Calculated properties

We ran PBEsol on Ti2AgCuAl2 (space group Amm2) and found that its N(E) within ~0.4 eV of EF is 0.823 states/eV per atom, its spin polarization P close to the Fermi level is -5.54 % and its highest spin moment of any atom is 0.957 Bohr magnetons.
We ran r2SCAN+SOC on ordered Hf0.375Zr0.5Ti0.125N (space group P3m1) and found that its N(E) within ~0.4 eV of EF is 0.265 states/eV per atom.